Simulation summary

When a B-on-N substitution in Si2CN4 in Aea2, #41 (site 8b, first coordination shell 1 × C, average site–C distance 1.21 Å) is calculated with hybrid DFT (HSE06) (remark: the carriers may be the host's own; a charge may not be stable), the lower end of the stable charge-state range is -2 e.